Calculated properties

ordered InP₀.₅As₀.₅ [#115], [001]–[100] shear strain: +2.25%; PBEsol; elastic strain energy: 1.585 meV/atom; shearing stress: 0.848 GPa